Computed values

1. A15 Ta3Au (Pm-3n), Nb substituting for Au, 1 in 8: r2SCAN meta-GGA DOS within ~0.4 eV of EF 0.977 states/eV per atom
2. AgAu2Y3CdMg2 (Amm2): HSEsol+SOC DOS within ~0.4 eV of EF 0.569 states/eV per atom, alloy formation enthalpy from the P-62m parent compounds Mg3Y3Au2Ag and Cd3Y3Au2Ag -8.526 meV/atom
3. radium calcium platinum oxide Ra2CaPtO6 (Fm-3m), neutral O interstitial (O(i)), supercell of 40 atoms: r2SCAN meta-GGA DOS within ~0.4 eV of EF 0.603 states/eV per atom
4. CaScZn4 (F-43m), Al substituting for Zn, 1 in 16: DFT (PBEsol) DOS within ~0.4 eV of EF 0.565 states/eV per atom